Calculated properties

When a single copper adatom on Ru(0001) whose surface layer is a quarter Ge is calculated with transition-state theory on r²SCAN+rVV10 with PBEsol's prefactor (remark: not checked against measurements; the slab's magnetism may be an artefact; the added element's arrangement is assumed), the surface-diffusion hop rate per path, lowest-barrier direction, 25 °C is 8.6e+06 s⁻¹, the surface-diffusion hop rate per path, lowest-barrier direction, 100 °C is 9.9e+07 s⁻¹, the surface-diffusion hop rate per path, lowest-barrier direction, 250 °C is 1.6e+09 s⁻¹ and the surface-diffusion hop rate per path, lowest-barrier direction, 400 °C is 7.6e+09 s⁻¹.

When a single Cu adatom on bare GaAs(110) is calculated with transition-state theory on r²SCAN+rVV10 (remark: this method missed its lab check on barriers; the adatom is metastable, as it's lower once it enters or rearranges the surface; only a scale, as the barrier is under 3 kT), the surface-diffusion hop rate per path, lowest-barrier direction, 250 °C is 1.5e+11 s⁻¹ and the surface-diffusion hop rate per path, lowest-barrier direction, 400 °C is 2.8e+11 s⁻¹.